DFT results

HSE gives N on C's site near the interface of nitrided SiO2 on the polar faces of 4H-SiC (1.4 Å into the 4H-SiC from interface 1, the Si face, (0001), of 4H-SiC against nitrided SiO2) (remark: one site in one model; a metastable level; this method missed its lab check) a transition level above valence band of 4H-SiC (0/-1) of 2.87 eV.